DFT results

DFT-PBE gives a (111) film of PtFe3 (about 9 Å thick, with Mn for the outermost Fe) a mean distance to the nearest neighbour of 2.625 Å, a height between the outermost atoms of 6.700 Å and a distance from a replaced site to the nearest atom of the rest of the film of 2.642 Å. DFT (LDA) predicts that Al2GaCa3Sb (space group Imm2, #44) has a density of states within about 0.2 eV of the Fermi level of 0.375 states/eV per atom. DFT-PBEsol predicts that the (100) facet of CuCa2O2Cl2 (space group I4/mmm, #139) (5.7 Å film) has a density of states within about 0.2 eV of the Fermi level of 0.267 states/eV per atom. DFT-PBE predicts that N substituting for O (2-fold site) in Au2O3 (space group Fdd2) (5.56% N) has a net spin moment of the cell of 1 μB and a largest spin moment on one atom of 0.581 μB. MS2 predicts that fcc Au has a density of states within about 0.4 eV of the Fermi level of 0.275 states/eV per atom. SevenNet-l3i5+D3(BJ) (machine-learned potential) predicts that a neutral Ga vacancy (VGa) in ordered In0.5Ga0.5Se (space group P-3m1, #164) (32-atom cell, from the pure elements) has a defect formation energy of 1.48 eV. DFT-PBEsol predicts that the (100) facet of NbTaMgO6 (space group P-42_1m, #113) (9.5 Å film) has a surface energy of 1.06 J/m². DFT-PBEsol gives a neutral In-on-Al antisite defect (InAl) in ordered Sc0.25In0.5Al0.25N (space group Cmmm, #65) (32-atom cell) a mean outward shift of the defect site's first shell of neighbours of 0.120 Å and a largest shift of a host atom of 0.171 Å. EAM (force field) gives the (0001) facet of 4H hexagonal Ag (4.7 Å film) a surface energy of 0.61 J/m². As measured, Ag (Fm-3m) has a mean surface energy of 1.14 J/m². DFT-PBEsol predicts that a neutral Se vacancy (VSe) in zincblende ZnSe (space group F-43m, #216) (32-atom cell) has a calculated widest gap near the Fermi level of 1.797 eV and a calculated gap between filled and empty levels of 1.797 eV. Measurements on undoped ZnSe (F-43m) find a band gap of 2.67 eV (300 K, direct). rev-vdW-DF2 predicts that CrMoO6 (space group P21/m) has an energy of formation of -1.87 eV per atom. PET-OMAD-S+D3(BJ) (machine-learned potential) gives the (110) surface of 3C-SiC (space group F-43m) (13.9 Å film, hydrogen-capped) a surface energy relative to the bulk and H2 molecules of 0.302 J/m². DFT (LDA) gives a sheet of SnTiSe4 (space group P2/m, #10) (2 layers) a density of states within about 0.2 eV of the Fermi level of 0.229 states/eV per atom. DFT-r2SCAN gives As on the Sb site (AsSb) (7-fold site) in Mo3Sb7 (space group Im-3m, #229) (1 in 28) (remark: doubtful: it includes the strain energy of another functional's geometry) a substitution energy of -0.12 eV. PET-OMAD-S (machine-learned potential) predicts that the (100) facet of Ni2HfSi2 (space group I4/mmm, #139) (7.4 Å film) has a surface energy of 2.25 J/m². DFT-PBE gives the (010) facet of WNb2TaO8 (space group Cmm2, #35) (3.5 Å film) (remark: doubtful: it includes the strain energy of another functional's geometry) a surface energy of 1.34 J/m².